formula & symmetry & case & method & result \\
\hline
HfSc₂BaO₆ & Pmc2₁ & - & PBEsol & harmonic mean of the directional hole effective masses 1.524 m_0 \\
Y2Sc2Si3 & P-6m2 & neutral Y vacancy (3-fold site), 28-atom cell & PBEsol & average DOS within approximately ±0.4 eV of the Fermi level 0.599 states/eV per atom \\